At the GGA-PBEsol level, scheelite yttrium orthoniobate (+2% biaxial strain in the (001) plane) (remark: doubtful: two programs disagree under PBEsol) shows an E_strained − E_unstrained of 9.164 meV per atom.
According to r2SCAN meta-GGA, Pb3Si3N8 (P-6) (-0.8% biaxial strain in the (0001) plane) has an E_strained − E_unstrained of 1.645 meV per atom and a mean in-plane normal stress in the tension-positive convention of -2.079 GPa.
According to PET-OMat-S (machine-learned potential), Ti2ZnGa (P4/mmm) (+3.6% biaxial strain in the (001) plane) has an E_strained − E_unstrained of 10.14 meV per atom and a mean in-plane normal stress in the tension-positive convention of 3.121 GPa.
At the MACE-MPA-0 (machine-learned potential) level, Ti6ZnSn (P4/mmm) (-3% uniaxial strain along [001], other dimensions held) shows an E_strained − E_unstrained of 5.974 meV per atom and a uniaxial stress (tension positive) of -3.814 GPa.
At the SevenNet-l3i5 (machine-learned potential) level, Cu2ZnSnS4 (Pmn21) (-2.4% biaxial strain in the (010) plane) shows an E_strained − E_unstrained of 7.864 meV per atom and a mean in-plane normal stress in the tension-positive convention of -2.591 GPa.
According to MACE-MPA-0 (machine-learned potential), Fe5PtCoNi3 (P4mm) (+1.6% biaxial strain in the (001) plane) has an E_strained − E_unstrained of 2.680 meV per atom and a mean in-plane normal stress in the tension-positive convention of 2.105 GPa.
According to GFN1-xTB (tight binding), Ga4As3Bi (P-43m) (+3% shear strain between [001] and [110]) has an E_strained − E_unstrained of 1.950 meV per atom and a stress in shear of 0.794 GPa.
At the GGA-PBEsol level, MnGaGe (P4/nmm) (+2% biaxial strain in the (001) plane) (remark: doubtful) shows an E_strained − E_unstrained of 9.358 meV per atom.
At the PET-OMat-S (machine-learned potential) level, Zr4RuSi4 (C2/m) (+2.4% shear strain between [010] and [001]) shows an E_strained − E_unstrained of 4.110 meV per atom and a stress in shear of 3.167 GPa.
At the CHGNet 0.3.0 (machine-learned potential) level, Sr4AgCu3 (Pmm2) (-0.5% uniaxial strain along [100]) shows an E_strained − E_unstrained of 0.050 meV per atom and a uniaxial stress (tension positive) of -0.106 GPa.
According to SevenNet-0 (machine-learned potential), Cs2RbRhO6 (Fm-3m) (-1% biaxial strain in the (001) plane) has an E_strained − E_unstrained of 0.678 meV per atom and a mean in-plane normal stress in the tension-positive convention of -0.512 GPa.
According to GGA-PBEsol, TiSiGe (Fdd2) (+3% uniaxial strain along [100]) (remark: doubtful) has an E_strained − E_unstrained of 9.053 meV per atom.
According to r2SCAN meta-GGA, Cs2InCl5 (P4/mmm) (-1% uniaxial strain along [100]) has an E_strained − E_unstrained of 0.230 meV per atom and a uniaxial stress (tension positive) of -0.207 GPa.
According to r2SCAN meta-GGA, B5P2Bi2Sb (R3m) (-1.2% biaxial strain in the (11-20) plane) has an E_strained − E_unstrained of 4.130 meV per atom and a mean in-plane normal stress in the tension-positive convention of -3.433 GPa.
At the r2SCAN meta-GGA level, alpha-Ga4GeO8 (C2/m) (+3% uniaxial strain along [010]) shows an E_strained − E_unstrained of 8.530 meV per atom and a uniaxial stress (tension positive) of 8.355 GPa.
At the GGA-PBEsol level, SnSi7C2Ge6 (R3m) (-0.8% biaxial strain in the (0001) plane) shows an E_strained − E_unstrained of 1.566 meV per atom and a mean in-plane normal stress in the tension-positive convention of -1.623 GPa.